Calculated properties

With AM05, we obtain for CoPdNi4(11-20) surface [P3m1, trigonal] (6.3 Å slab) a density of states within about 0.2 eV of the Fermi level of 1.570 states/eV per atom, a spin polarisation near the Fermi level of -74.26 % and a largest spin moment on one atom of 1.928 μB.
Calculations on a Ni substitutional on Ir in VMnIr2 [P4/mmm, tetragonal] (1 out of 16) with DFT-PBEsol (remark: doubtful) yield a substitution energy of 0.45 eV.